Calculated properties

DFT (r2SCAN) run on low-density amorphous InGaZnO₄ (5.24 g/cm³), Zn atom (bonded to 4 O at 1.88 to 2.07 Å), defect-free, melt-quenched sample 4 (remark: such values missed their lab check; a learned potential made the glass) finished: quadrupole coupling C_Q of ⁶⁷Zn = -28.9 MHz, field-gradient asymmetry η = 0.55
LAK on r2SCAN geometries run on a-InGaZnO (In:Ga:Zn = 2:3:1), Zn atom (bonded to 5 O; to 6 O without the defect; 2.47 Å from the defect) at interstitial H (charge +1; as a hydroxyl; nearest metals Ga at 2.4 Å, In at 2.4 Å, Zn at 2.5 Å, Ga at 2.6 Å and Ga at 2.9 Å) (remark: such values missed their lab check; a learned potential made the glass) finished: quadrupole coupling C_Q of ⁶⁷Zn = -19.0 MHz
HSE06 on r2SCAN geometries run on amorphous In-Zn oxide (In:Zn = 1:3), Zn atom (bonded to 4 O; 3.93 Å from the defect) at interstitial H (charge -1; as H on metal; nearest metals Zn at 1.6 Å, Zn at 1.9 Å, In at 2.9 Å, Zn at 3.0 Å and Zn at 3.0 Å) (remark: such values missed their lab check; a learned potential made the glass; usually not the lowest form at this charge; the sign means little, as η is near 1) finished: quadrupole coupling C_Q of ⁶⁷Zn = 22.2 MHz
HSE06 on r2SCAN geometries run on a-InGaZnO (In:Ga:Zn = 3:1:1), Zn atom (bonded to 4 O; 2.47 Å from the defect) at an O vacancy (charge 0; the missing O was bonded to 2 In, 1 Ga and 1 Zn; nearest metals In at 1.4 Å, Ga at 1.7 Å, Zn at 2.5 Å, In at 2.5 Å and In at 3.7 Å) (remark: such values missed their lab check; a learned potential made the glass) finished: quadrupole coupling C_Q of ⁶⁷Zn = -30.7 MHz
LAK on r2SCAN geometries run on amorphous Ga-Zn-O with Ga:Zn = 1:1, Zn atom (bonded to 4 O at 1.92 to 2.02 Å), defect-free, melt-quenched sample 2 (remark: such values missed their lab check; a learned potential made the glass) finished: quadrupole coupling C_Q of ⁶⁷Zn = -12.3 MHz
LAK on r2SCAN geometries run on amorphous Ga-Zn-O with Ga:Zn = 1:5, Zn atom (bonded to 4 O at 1.93 to 2.05 Å) (the higher in coupling of 2 such), defect-free, melt-quenched sample 2 (remark: such values missed their lab check; a learned potential made the glass) finished: quadrupole coupling C_Q of ⁶⁷Zn = 21.6 MHz
DFT (r2SCAN) run on amorphous In-Zn-O with In:Zn = 1:1, Zn atom (bonded to 4 O; 3.55 Å from the defect) at interstitial H (charge +1; as a hydroxyl; nearest metals Zn at 2.4 Å, In at 2.5 Å, Zn at 2.6 Å, In at 2.6 Å and In at 2.7 Å) (remark: such values missed their lab check; a learned potential made the glass) finished: quadrupole coupling C_Q of ⁶⁷Zn = -14.6 MHz, field-gradient asymmetry η = 0.51
DFT (r2SCAN) run on a-InGaZnO (In:Ga:Zn = 1:4:1), Zn atom (bonded to 4 O at 1.99 to 2.03 Å), defect-free, melt-quenched sample 2 (remark: such values missed their lab check; a learned potential made the glass) finished: quadrupole coupling C_Q of ⁶⁷Zn = 17.6 MHz, field-gradient asymmetry η = 0.56
HSE06 on r2SCAN geometries run on a-InGaZnO (In:Ga:Zn = 1:2:1), Zn atom (bonded to 4 O; 3.80 Å from the defect) at an O vacancy holding two H (charge +2; as one H on metal and a hydroxyl; the missing O was bonded to 1 In, 2 Ga and 1 Zn; nearest metals Ga at 1.7 Å, Ga at 2.2 Å, In at 2.4 Å, Zn at 2.5 Å and Zn at 3.6 Å) (remark: such values missed their lab check; a learned potential made the glass; the sign means little, as η is near 1) finished: quadrupole coupling C_Q of ⁶⁷Zn = 17.0 MHz
LAK on r2SCAN geometries run on a-InGaZnO (In:Ga:Zn = 1:1:4), Zn atom (bonded to 4 O; 3.93 Å from the defect) at interstitial H (charge -1; as H on metal; nearest metals Ga at 1.6 Å, Zn at 2.6 Å, Zn at 2.9 Å, Zn at 3.0 Å and Zn at 3.0 Å) (remark: such values missed their lab check; a learned potential made the glass; usually not the lowest form at this charge) finished: quadrupole coupling C_Q of ⁶⁷Zn = 20.4 MHz
DFT (r2SCAN) run on a-InGaZnO (In:Ga:Zn = 1:1:2), Zn atom (bonded to 4 O; to 5 O without the defect; 2.41 Å from the defect) at an O vacancy holding one H (charge +1; as H on metal; the missing O was bonded to 1 In, 1 Ga and 2 Zn; nearest metals Zn at 1.9 Å, Ga at 1.9 Å, In at 2.2 Å, Zn at 2.4 Å and In at 3.4 Å) (remark: such values missed their lab check; a learned potential made the glass) finished: quadrupole coupling C_Q of ⁶⁷Zn = 30.9 MHz, field-gradient asymmetry η = 0.17
DFT (r2SCAN) run on a-InGaZnO (In:Ga:Zn = 4:2:3), Zn atom (bonded to 4 O; 3.51 Å from the defect) at interstitial H (charge -1; as a hydroxyl; nearest metals Ga at 2.3 Å, Zn at 2.5 Å, Zn at 2.5 Å, Zn at 2.5 Å and Ga at 2.6 Å) (remark: such values missed their lab check; a learned potential made the glass; it may ionize in a larger cell; metals trap two of the electrons, and in HSE06 such forms are almost never as stable as charge +1) finished: quadrupole coupling C_Q of ⁶⁷Zn = -27.5 MHz, field-gradient asymmetry η = 0.77
r2SCAN with semicore states run on a-InGaZnO (In:Ga:Zn = 3:1:2), Zn atom (bonded to 4 O at 1.91 to 2.00 Å) (the lower in coupling of 2 such), defect-free, melt-quenched sample 1 (remark: such values missed their lab check; a learned potential made the glass) finished: quadrupole coupling C_Q of ⁶⁷Zn = 14.3 MHz
r2SCAN with semicore states run on amorphous In-Zn-O with In:Zn = 1:5, Zn atom (bonded to 4 O at 1.88 to 2.08 Å) (the higher in coupling of 2 such), defect-free, melt-quenched sample 1 (remark: such values missed their lab check; a learned potential made the glass) finished: quadrupole coupling C_Q of ⁶⁷Zn = -29.1 MHz
DFT (r2SCAN) run on amorphous Ga-Zn oxide (Ga:Zn = 1:2), Zn atom (bonded to 4 O; 2.57 Å from the defect) at an O vacancy holding two H (charge +2; as one H on metal and a hydroxyl; the missing O was bonded to 2 Ga and 1 Zn; nearest metals Ga at 1.8 Å, Ga at 1.9 Å, Zn at 2.3 Å, Zn at 2.7 Å and Zn at 3.6 Å) (remark: such values missed their lab check; a learned potential made the glass) finished: quadrupole coupling C_Q of ⁶⁷Zn = -5.7 MHz, field-gradient asymmetry η = 0.35
LAK on r2SCAN geometries run on a-InGaZnO (In:Ga:Zn = 5:1:6), Zn atom (bonded to 4 O; 4.00 Å from the defect) at an O vacancy holding two H (charge 0; as two H on metals; the missing O was bonded to 2 In and 1 Ga; nearest metals Ga at 1.8 Å, In at 2.1 Å, Zn at 3.0 Å, In at 3.2 Å and Zn at 3.4 Å) (remark: such values missed their lab check; a learned potential made the glass; includes a lasting rearrangement of the glass) finished: quadrupole coupling C_Q of ⁶⁷Zn = 21.5 MHz
DFT (r2SCAN) run on amorphous In-Ga-Zn oxide (In:Ga:Zn = 1:3:2), Zn atom (bonded to 5 O at 1.96 to 2.24 Å), defect-free, quenched sample 1 (remark: such values missed their lab check; a learned potential made the glass) finished: quadrupole coupling C_Q of ⁶⁷Zn = -20.1 MHz, field-gradient asymmetry η = 0.35
DFT (r2SCAN) run on a-InGaZnO (In:Ga:Zn = 2:2:1), Zn atom (bonded to 4 O; 3.05 Å from the defect) at interstitial H (charge -1; as H on metal; nearest metals Ga at 1.6 Å, Ga at 2.4 Å, Zn at 2.5 Å, Zn at 3.0 Å and In at 3.5 Å) (remark: such values missed their lab check; a learned potential made the glass; usually not the lowest form at this charge; includes a lasting rearrangement of the glass) finished: quadrupole coupling C_Q of ⁶⁷Zn = 13.4 MHz, field-gradient asymmetry η = 0.81
DFT (r2SCAN) run on a-InGaZnO (In:Ga:Zn = 2:1:3), Zn atom (bonded to 4 O at 1.92 to 2.07 Å) (the 2nd highest in coupling of 3 such), defect-free, melt-quenched sample 2 (remark: such values missed their lab check; a learned potential made the glass) finished: quadrupole coupling C_Q of ⁶⁷Zn = 19.7 MHz, field-gradient asymmetry η = 0.48
HSE06 on r2SCAN geometries run on a-InGaZnO (In:Ga:Zn = 2:1:2), Zn atom (bonded to 5 O; 2.79 Å from the defect) at an O vacancy holding one H (charge -1; as H on metal; the missing O was bonded to 2 Ga and 1 Zn; nearest metals Zn at 1.7 Å, Ga at 1.8 Å, Ga at 2.6 Å, Zn at 2.9 Å and In at 3.2 Å) (remark: such values missed their lab check; a learned potential made the glass; it may ionize in a larger cell; metals trap two of the electrons, and in HSE06 such forms are almost never as stable as charge +1; includes a lasting rearrangement of the glass) finished: quadrupole coupling C_Q of ⁶⁷Zn = 7.3 MHz
DFT (r2SCAN) run on amorphous In-Zn-O with In:Zn = 2:1, Zn atom (with a share of the trapped electrons; neighbours O at 1.90, 1.94 and 2.19 Å; nearest metal In at 2.72 Å; 1.76 Å from the defect) at an O vacancy holding one H (charge -1; as H on metal; the missing O was bonded to 3 In and 1 Zn; nearest metals Zn at 1.8 Å, In at 1.8 Å, In at 2.2 Å, Zn at 2.9 Å and In at 3.2 Å) (remark: such values missed their lab check; a learned potential made the glass; it may ionize in a larger cell; metals trap two of the electrons, and in HSE06 such forms are almost never as stable as charge +1) finished: quadrupole coupling C_Q of ⁶⁷Zn = 26.2 MHz, field-gradient asymmetry η = 0.66
LAK on r2SCAN geometries run on amorphous In-Zn-O with In:Zn = 1:2, Zn atom (bonded to 4 O; 3.73 Å from the defect) at an O vacancy (charge 0; the missing O was bonded to 2 In and 2 Zn; nearest metals In at 1.5 Å, Zn at 1.9 Å, In at 2.6 Å, Zn at 3.0 Å and Zn at 3.0 Å) (remark: such values missed their lab check; a learned potential made the glass) finished: quadrupole coupling C_Q of ⁶⁷Zn = 17.8 MHz